First-principles data

DFT (r2SCAN) predicts that a neutral missing Ti atom (next to 4 O) in tetragonal Ti8CO4 (space group P-4m2) (26 atoms/cell) has a mean density of states in a window of roughly ±0.4 eV centred on EF of 0.632 states/eV per atom.
PBEsol+SOC gives substitutional Zn on the In site in tetragonal InCo2U2 (space group P4/mbm) (x_Zn = 16.7%) a mean density of states in a window of roughly ±0.4 eV centred on EF of 1.898 states/eV per atom.